{"compound": "ordered YSc1.5Ga0.5N3 (100)", "space_group": "C2/m", "system": "13.7 Å thick", "method": "HSE06", "ionisation energy [eV]": 3.5}